Calculated properties

Task: estimate the r2SCAN result for Sc6SnGe2S3 (C2/m).
Answer: mean interband ε2 from 800 to 2500 nm 18

Q: What does r2SCAN give for intermetallic CaTi4Rh5 (P4/mmm)?
A: The mean interband ε2 from 800 to 2500 nm is 40.

Q: What does r2SCAN give for intermetallic Nb3Mn2Fe (P4/mmm)?
A: The mean interband ε2 from 800 to 2500 nm is 36.

Task: estimate the r2SCAN result for the titanium vanadium sulfide TiVS2 (Pmma).
Answer: mean interband ε2 from 800 to 2500 nm 17

Q: What does r2SCAN give for intermetallic ScHfRuZn (P4mm)?
A: The mean interband ε2 from 800 to 2500 nm is 15.

Q: What does r²SCAN+rVV10 give for intermetallic SrAuBi2 (Cmcm)?
A: The mean interband ε2 from 800 to 2500 nm is 33.

Q: What does r2SCAN give for intermetallic Ag5Au7 (C2/m)?
A: The mean interband ε2 from 800 to 2500 nm is 21.

Q: What does r2SCAN give for the calcium lanthanum silicide Ca2LaSi4 (Immm)?
A: The mean interband ε2 from 800 to 2500 nm is 23.

Task: estimate the r2SCAN result for intermetallic TiNb2Ir5 (Pbam).
Answer: mean interband ε2 from 800 to 2500 nm 49

Q: What does r2SCAN give for intermetallic Ba2Zn3Ga4Sn (P-4m2)?
A: The mean interband ε2 from 800 to 2500 nm is 28.

Task: estimate the r2SCAN result for Rh3SiB (P2_1/m).
Answer: mean interband ε2 from 800 to 2500 nm 44

Q: What does r2SCAN give for NiPtCu (Imm2)?
A: The mean interband ε2 from 800 to 2500 nm is 46.

Task: estimate the r2SCAN result for Sc6Ru2Al (Immm).
Answer: mean interband ε2 from 800 to 2500 nm 43

Q: What does r2SCAN give for the barium copper zinc phosphide BaCuZnP2 (C2/m)?
A: The mean interband ε2 from 800 to 2500 nm is 7.7.

Q: What does r2SCAN give for the palladium gold arsenide Pd6Au5As (Immm)?
A: The mean interband ε2 from 800 to 2500 nm is 42.

Task: estimate the r2SCAN result for intermetallic Rh2PtCu (R3m).
Answer: mean interband ε2 from 800 to 2500 nm 85